MoB4 (Immm, No. 71), +2% biaxial strain in the (001) plane | GGA-PBE | volume per atom: 8.9 Å³ per atom